formula	space group	functional	width of the hyperbolic region [eV]	mean imaginary dielectric constant ε₂ due to interband transitions at wavelengths of 800 to 2500 nm
orthorhombic YInGe	Cmcm	r²SCAN	0.00	35
orthorhombic BaMg$_{2}$Ga	Cmcm	r²SCAN	0.00	25
ScAu4Si2	Cmmm	r²SCAN	0.00	34
tetragonal Fe$_{5}$Co	P4/mmm	r²SCAN	0.00	19
orthorhombic Rh$_{5}$Zn$_{6}$Ga	Immm	r²SCAN	0.00	34
MgCrIn5	P4/mmm	r²SCAN	0.00	65
tetragonal YSc$_{4}$	I4/mmm	r²SCAN	0.00	30
monoclinic MgGa$_{2}$Al$_{3}$	C2/m	r²SCAN	0.00	91
tetragonal MgPd$_{7}$Sb$_{2}$As$_{2}$	I4/mmm	r²SCAN	0.00	48
Ni5GeSb	P4/mmm	r²SCAN	0.00	52
monoclinic Ba$_{2}$PtAg	P2$_{1}$/m	r²SCAN	0.00	12
orthorhombic BaSrPd	Imma	r²SCAN	0.00	23